Within AM05, face-centered cubic hafnium metal is found to have a bulk modulus of 108 GPa. When Hf (phase not stated) is measured, the bulk modulus is 109 GPa (measurement temperature between 1 and 300 K).